Simulation summary

[r²SCAN+rVV10] TlOsOCl4 (space group C2/m): net magnetization = 0.00 μB per atom
[DFT (r2SCAN)] Ba1 La1 Zn10 (space group Pmmm, no. 47): per-atom electron population of the occupied Zn(3d) states = 10, normalized first moment of the occupied Zn 3d projected density of states about E_F = -7.55 eV
[r²SCAN+U+rVV10] Cl4 Rb1 Tl1 V1 (space group I4mm, no. 107): ⟨q_Bader⟩(Rb) = 0.87 e, ⟨q_Bader⟩(Tl) = 0.78 e, ⟨q_Bader⟩(V) = 1.45 e, ⟨q_Bader⟩(Cl) = -0.77 e
[DFT (r2SCAN)] Ag1 Au1 F6 H1 (space group P1, no. 1): formation energy from the elements = -1.31 eV per atom